Calculated properties

Calculations on SrAl₄O₇ (strontium dialuminate) in #15 with CAM-B3LYP yield a calculated Eg (direct) of 8.849 eV. As measured, SrAl4O7 (C2/c) has an optical gap of 5.11 eV (powder, doped with 15% Dy3+, combustion synthesis, UV absorption).